[r²SCAN+rVV10 on r²SCAN geometries] In atom inserted into amorphous La2O3, charge +1, mean over cells (remark: not checked against measurements; a learned potential made the glass; a lower path may be missing; the glass settles at the lowest site, which raises the barrier): overall barrier to travel 10 Å from the most stable position = 3.47 eV
[PBEsol on r²SCAN geometries] an extra W atom in amorphous TiO2, charge +6, mean over cells (remark: not checked against measurements; a learned potential made the glass; a saddle is unconfirmed; a lower path may be missing): overall barrier to travel 10 Å from the most stable position = 4.42 eV
[DD-PBE0 on r²SCAN geometries] Fe atom inserted into amorphous InGaZnO4, charge +3, mean over cells (remark: not checked against measurements; a learned potential made the glass): overall barrier to travel 10 Å from the most stable position = 2.65 eV
[DFT (r2SCAN)] Ir atom inserted into amorphous Ta3N5, charge +2, mean over cells (remark: not checked against measurements; a learned potential made the glass; a lower path may be missing; charge or spin leaves the guest in some cells): overall barrier to travel 10 Å from the most stable position = 2.53 eV